Computed values

Co3Mn4Ni (I4/mmm, No. 139); MEAM (force field); C11: 272.1 GPa; C12: 69.58 GPa; C13: 167.0 GPa; C33: 187.0 GPa; C44: 92.85 GPa
GeHgRb2Se4 (I-4, No. 82); PBEsol (remark: doubtful: the cell is unstable against strain in DFT); C11: 40.78 GPa; C12: 27.69 GPa; C13: 15.24 GPa; C33: 21.59 GPa; C44: 7.87 GPa